| crystal | symmetry | theory | average linear thermal expansion coefficient at 300 K (r2SCAN+U) [ppm/°C] | mode-averaged Gruneisen parameter ⟨γ⟩ at T = 300 K calculated with r²SCAN+U | (∂p/∂T)_V (300 K, r2SCAN+U) [MPa/K] |
|---|---|---|---|---|---|
| Ca2MnF6 | P-3m1, #164 | r2SCAN+U, quasi-harmonic to first order | 23.0 | 2.26 | 6.38 |